Calculated properties

DFT (r2SCAN) gives Sc2RuZn (P4/mmm) an elastic constant (C11) of 195 GPa, an elastic constant (C12) of 73.9 GPa, an elastic constant (C13) of 74.3 GPa, an elastic constant (C33) of 134 GPa, an elastic constant (C44) of 52.2 GPa and an elastic constant (C66) of 56.5 GPa.
r2SCAN+rVV10 predicts that Na₂Mg(SO₄)₂·16H₂O (P1̄, no. 2) has an elastic constant (C44) of 11.1 GPa, an elastic constant (C55) of 12.4 GPa, an elastic constant (C66) of 8.5 GPa, an elastic constant (C14) of -1.2 GPa, an elastic constant (C15) of -0.9 GPa and an elastic constant (C16) of 6.8 GPa.
DFT (r2SCAN) gives La2Ni4InAl (P-3m1) an elastic constant (C11) of 144 GPa, an elastic constant (C12) of 72.5 GPa, an elastic constant (C13) of 49.8 GPa, an elastic constant (C33) of 105 GPa, an elastic constant (C44) of 25.4 GPa and an elastic constant (C14) of 1.5 GPa.
DFT (r2SCAN) predicts that C₃Ho₂Mo₂ (C2/m, no. 12) has an elastic constant (C11) of 296 GPa, an elastic constant (C12) of 107 GPa, an elastic constant (C13) of 126 GPa, an elastic constant (C22) of 298 GPa, an elastic constant (C23) of 65.4 GPa and an elastic constant (C33) of 372 GPa.
DFT (r2SCAN) predicts that AgCuPd₂ (R3̄m, no. 166) has an elastic constant (C11) of 240 GPa, an elastic constant (C12) of 112 GPa, an elastic constant (C13) of 110 GPa, an elastic constant (C33) of 259 GPa, an elastic constant (C44) of 46.6 GPa and an elastic constant (C14) of 23.4 GPa.
DFT (r2SCAN) predicts that Co₃Ga₂ (P4/mmm, no. 123) has an elastic constant (C11) of 234 GPa, an elastic constant (C12) of 139 GPa, an elastic constant (C13) of 168 GPa, an elastic constant (C33) of 218 GPa, an elastic constant (C44) of 120 GPa and an elastic constant (C66) of 133 GPa.
DFT (r2SCAN) predicts that InLaMg₂Pt (I4mm, no. 107) has an elastic constant (C11) of 81.3 GPa, an elastic constant (C12) of 61.2 GPa, an elastic constant (C13) of 47.6 GPa, an elastic constant (C33) of 101 GPa, an elastic constant (C44) of 32.5 GPa and an elastic constant (C66) of 30.6 GPa.
DFT (r2SCAN) predicts that Cu₂GeS₃TeZn (Cm, no. 8) has an elastic constant (C46) of -0.9 GPa.